{"formula": "LaMnRhP2", "sg": "I-4m2", "xc": "r²SCAN", "shear modulus [GPa]": 40.1, "Young's modulus [GPa]": 106, "Poisson ratio": 0.32, "density [g/cm³]": 6.67, "hydrostatic bulk modulus [GPa]": 96.4, "universal anisotropy index": 0.88}
{"formula": "K2LiAgSe2", "sg": "Ibam", "xc": "r2SCAN+rVV10 shifted to the HSE06 gap", "refractive index at 589 nm (along a)": 2.33, "refractive index at 589 nm (along b)": 2.30, "refractive index at 589 nm (along c)": 2.33}
{"formula": "CaAg5In7", "sg": "Imm2", "xc": "r²SCAN", "plasma frequency [eV]": 4.83, "rms Fermi velocity [×10⁵ m/s]": 8.13, "resistivity times mean free path [×10⁻¹⁶ Ω m²]": 18.4, "lowest plasma frequency [eV]": 4.79, "highest plasma frequency [eV]": 4.87, "resistivity times mean free path along best axis [×10⁻¹⁶ Ω m²]": 17.8}
{"formula": "ThCr2Si2-type TlCo2Se2", "xc": "r²SCAN", "net moment [μB/atom]": 0.00}